Simulation summary

compound & case & functional & remark & harmonic wavenumber [cm-1] \\
\hline
Rh(111) (clean) & band of the symmetric Rh-Si stretch of SiH bonded to three Rh (one mode per cell) at the reacting site before the step SiH3* → SiH2* + H* (earlier: SiH4 dissociates at its bond to H), 1.0 nm² cell & rev-vdW-DF2 & such values missed their lab check in r2SCAN+rVV10; two H had left the Si atom beforehand, which the equation doesn't show & 433 \\